Ge at the Σ5 (001) twist grain boundary in bcc Mo, one solute atom per 0.99 nm²; DFT-PBEsol (remark: the same calculation in r2SCAN missed its lab check); ΔE_seg for the most stable segregation site, bulk Mo substitutional reference (negative = attractive) -0.80 eV